DFT results

Compound & Symmetry & Case & Method & Result \\
\hline
Ag3Zn & Pm-3m & - & BLYP & computed band gap 0.00 eV \\
MoReS2Te2 & P3m1 & +1.6% uniaxial strain along [0001], other dimensions held & vdW-DF2 & density of states within about 0.2 eV of the Fermi level 0.455 states/eV per atom \\
HfZrVN$_3$ & #44 & - & PBE & net moment 0.22 μB per atom \\
CoCu & #156 & +1.5% biaxial strain in the (0001) plane, other dimensions held & WC & net moment 0.80 μB per atom \\
Pb$_3$ZnSnS$_5$ & #107 & at 2 GPa & LAK & computed band gap 0.51 eV \\
pyrophanite (manganese titanate) & - & -1.5% biaxial strain in the (0001) plane & AM05 & computed smallest direct gap 1.413 eV \\
Ca$_3$Zn$_4$P$_4$ & #71 & - & PBEsol & energy of formation -0.63 eV per atom \\
TaNbAsP & #44 & -2% biaxial strain in the (001) plane & PBE & volume 16.4 Å³ per atom \\